crystal; space group; method; VRH shear modulus G [GPa]; modulus of elasticity (Hill average) [GPa]; highest zone-center phonon frequency of the computed cell [cm⁻¹]; alloy formation enthalpy from the P-6m2 parent compounds RhCo and RhNi [meV/atom]
Rh3Co2Ni; No. 155; SevenNet-0 (machine-learned potential); 63.10; 168.6; 269.2; 7.832